First-principles data

formula	case	method	remark	result
gas-phase reaction Ga(vinyl)3 → GaH(vinyl)2 + C2H2	-	PBE0-D3(BJ)	-	size of the imaginary frequency along the reaction coordinate at the transition state 748 cm^-1; dTS(C-H), breaking bond 1.787 Å; dTS(Ga-C), breaking bond 2.167 Å; Ga···H separation in the TS structure for the nascent bond 1.646 Å
gas-phase reaction GeH3(NEt2) → GeH4 + EtN=CHMe	-	PBE0-D3(BJ)	-	size of the imaginary frequency along the reaction coordinate at the transition state 905 cm^-1; dTS(C-H), breaking bond 2.023 Å; dTS(Ge-N), breaking bond 1.998 Å; Ge···H separation in the TS structure for the nascent bond 1.908 Å
the gas-phase reaction Zr(NiPr2)4 → Zr(NHiPr)(NiPr2)3 + propene	-	PBE0-D3(BJ)	-	size of the imaginary frequency along the reaction coordinate at the transition state 963 cm^-1; dTS(C-H), breaking bond 1.671 Å; dTS(N-C), breaking bond 1.558 Å; N···H separation in the TS structure for the nascent bond 1.148 Å
the gas-phase reaction AlH2(iBu) → AlH + isobutane	-	PBE0-D3(BJ)	-	size of the imaginary frequency along the reaction coordinate at the transition state 1228 cm^-1; dTS(Al-H), breaking bond 1.578 Å; dTS(Al-C), breaking bond 2.208 Å; C···H separation in the TS structure for the nascent bond 1.738 Å
gas-phase reaction SiH2(NHtBu)2 → SiH2(NH2)(NHtBu) + Me2C=CH2	-	PBE0-D3(BJ)	-	size of the imaginary frequency along the reaction coordinate at the transition state 898 cm^-1; dTS(C-H), breaking bond 1.752 Å; dTS(N-C), breaking bond 1.619 Å; N···H separation in the TS structure for the nascent bond 1.119 Å
the gas-phase reaction GaMe2(OiPr) + NH3 → GaMe(NH2)(OiPr) + CH4	-	PBE0-D3(BJ)	-	size of the imaginary frequency along the reaction coordinate at the transition state 1513 cm^-1; dTS(N-H), breaking bond 1.335 Å; dTS(Ga-C), breaking bond 2.251 Å; C···H separation in the TS structure for the nascent bond 1.415 Å; Ga···N separation in the TS structure for the nascent bond 1.963 Å
the gas-phase reaction SnEtCl3 → SnHCl3 + C2H4	-	PBE0-D3(BJ)	-	size of the imaginary frequency along the reaction coordinate at the transition state 975 cm^-1; dTS(C-H), breaking bond 1.749 Å; dTS(Sn-C), breaking bond 2.270 Å; Sn···H separation in the TS structure for the nascent bond 1.825 Å
gas-phase reaction TaF4(NiPr2) → TaF4(NHiPr) + propene	-	PBE0-D3(BJ)	-	size of the imaginary frequency along the reaction coordinate at the transition state 814 cm^-1; dTS(C-H), breaking bond 1.188 Å; dTS(N-C), breaking bond 2.646 Å; N···H separation in the TS structure for the nascent bond 1.774 Å
gas-phase reaction Al(CH3CH(CH2)CH3)2(MeCp) → Al(CH3CH(CH2)CH3)(MeCp)(CH3) + CH3CHCH2	-	PBE0-D3(BJ)	a bond opens before this saddle, over an unknown barrier	imaginary-mode wavenumber at the first-order saddle point, sign dropped 435 cm^-1; stretched C–C distance of the dissociating bond in the transition state 2.147 Å; dTS(Al-C), breaking bond 2.026 Å; TS Al···C distance (bond formation) 2.086 Å
gas-phase reaction AlHMe2 + HF → AlHMeF + CH4	-	PBE0-D3(BJ)	-	size of the imaginary frequency along the reaction coordinate at the transition state 405 cm^-1; dTS(F-H), breaking bond 1.029 Å; dTS(Al-C), breaking bond 2.061 Å; C···H separation in the TS structure for the nascent bond 1.637 Å; Al···F separation in the TS structure for the nascent bond 1.982 Å
gas-phase reaction Ir(C5Me5)(cod) + NH3 → Ir(NH2)(cod) + C5Me5H	cod: 1,5-cyclooctadiene	PBE0-D3(BJ)	-	size of the imaginary frequency along the reaction coordinate at the transition state 591 cm^-1; dTS(N-H), breaking bond 1.473 Å; dTS(Ir-C), breaking bond 3.220 Å; C···H separation in the TS structure for the nascent bond 1.234 Å; Ir···N separation in the TS structure for the nascent bond 2.041 Å
the gas-phase reaction TaH(OMe)4 → Ta(OMe)3 + MeOH	-	PBE0-D3(BJ)	-	size of the imaginary frequency along the reaction coordinate at the transition state 1138 cm^-1; dTS(Ta-H), breaking bond 1.906 Å; dTS(Ta-O), breaking bond 2.144 Å; O···H separation in the TS structure for the nascent bond 1.194 Å
gas-phase reaction SiEt4 + H2O → SiEt3(OH) + C2H6	-	PBE0-D3(BJ)	-	size of the imaginary frequency along the reaction coordinate at the transition state 891 cm^-1; dTS(O-H), breaking bond 1.089 Å; dTS(Si-C), breaking bond 2.282 Å; C···H separation in the TS structure for the nascent bond 1.514 Å; Si···O separation in the TS structure for the nascent bond 1.965 Å
gas-phase reaction HfCp2Me2 + H2O → HfCpMe2(OH) + CpH	-	PBE0-D3(BJ)	-	size of the imaginary frequency along the reaction coordinate at the transition state 1016 cm^-1; dTS(O-H), breaking bond 1.313 Å; dTS(Hf-C), breaking bond 3.763 Å; C···H separation in the TS structure for the nascent bond 1.329 Å; Hf···O separation in the TS structure for the nascent bond 2.080 Å
gas-phase reaction Rh(MeCp)(chd) + H2 → RhH(chd) + MeCpH	chd: 1,3-cyclohexadiene	PBE0-D3(BJ)	-	size of the imaginary frequency along the reaction coordinate at the transition state 1049 cm^-1; R(H-H) at the transition state, bond breaking 1.219 Å; dTS(Rh-C), breaking bond 2.627 Å; C···H separation in the TS structure for the nascent bond 1.464 Å; Rh···H separation in the TS structure for the nascent bond 1.620 Å
the gas-phase reaction B(OEt)3 → BH(OEt)2 + MeCHO	-	PBE0-D3(BJ)	-	size of the imaginary frequency along the reaction coordinate at the transition state 642 cm^-1; dTS(C-H), breaking bond 1.664 Å; dTS(B-O), breaking bond 1.822 Å; B···H separation in the TS structure for the nascent bond 1.281 Å
the gas-phase reaction Ga(tBu)3 + HF → Ga(tBu)2F + isobutane	-	PBE0-D3(BJ)	-	size of the imaginary frequency along the reaction coordinate at the transition state 760 cm^-1; dTS(F-H), breaking bond 1.107 Å; dTS(Ga-C), breaking bond 2.225 Å; C···H separation in the TS structure for the nascent bond 1.504 Å; Ga···F separation in the TS structure for the nascent bond 2.135 Å
gas-phase reaction In(NEtMe)3 → In(NHMe)(NEtMe)2 + C2H4	-	PBE0-D3(BJ)	-	size of the imaginary frequency along the reaction coordinate at the transition state 1185 cm^-1; dTS(C-H), breaking bond 1.670 Å; dTS(N-C), breaking bond 1.538 Å; N···H separation in the TS structure for the nascent bond 1.164 Å
gas-phase reaction Mo(NEt2)5 → MoH(NEt2)4 + EtN=CHMe	-	PBE0-D3(BJ)	-	size of the imaginary frequency along the reaction coordinate at the transition state 391 cm^-1; dTS(C-H), breaking bond 1.811 Å; dTS(Mo-N), breaking bond 2.563 Å; Mo···H separation in the TS structure for the nascent bond 1.823 Å
gas-phase reaction AsH2(NH2) → AsH + NH3	-	PBE0-D3(BJ)	-	size of the imaginary frequency along the reaction coordinate at the transition state 1594 cm^-1; dTS(As-H), breaking bond 1.646 Å; dTS(As-N), breaking bond 2.056 Å; N···H separation in the TS structure for the nascent bond 1.357 Å
gas-phase reaction Sn(NEtMe)4 + H2S → Sn(NEtMe)3(SH) + HNEtMe	-	PBE0-D3(BJ)	-	size of the imaginary frequency along the reaction coordinate at the transition state 708 cm^-1; dTS(S-H), breaking bond 1.601 Å; dTS(Sn-N), breaking bond 2.109 Å; N···H separation in the TS structure for the nascent bond 1.335 Å; Sn···S separation in the TS structure for the nascent bond 4.130 Å
gas-phase reaction Ni(dmamp)2 + H2O → Ni(OH)(dmamp) + Hdmamp	dmamp: 1-dimethylamino-2-methyl-2-propoxo	PBE0-D3(BJ)	a ground state's spin is unsure	size of the imaginary frequency along the reaction coordinate at the transition state 259 cm^-1; dTS(O-H), breaking bond 1.342 Å; dTS(Ni-O), breaking bond 2.152 Å; O···H separation in the TS structure for the nascent bond 1.096 Å; Ni···O separation in the TS structure for the nascent bond 2.108 Å
gas-phase reaction Hf(NEtMe)4 + H2O → Hf(NEtMe)3(OH) + HNEtMe	-	PBE0-D3(BJ)	-	size of the imaginary frequency along the reaction coordinate at the transition state 348 cm^-1; dTS(O-H), breaking bond 1.086 Å; dTS(Hf-N), breaking bond 2.216 Å; N···H separation in the TS structure for the nascent bond 1.477 Å; Hf···O separation in the TS structure for the nascent bond 2.359 Å
gas-phase reaction BBr3 + H2O → BBr2(OH) + HBr	-	PBE0-D3(BJ)	-	size of the imaginary frequency along the reaction coordinate at the transition state 1012 cm^-1; dTS(O-H), breaking bond 1.230 Å; dTS(B-Br), breaking bond 2.483 Å; Br···H separation in the TS structure for the nascent bond 1.679 Å; B···O separation in the TS structure for the nascent bond 1.469 Å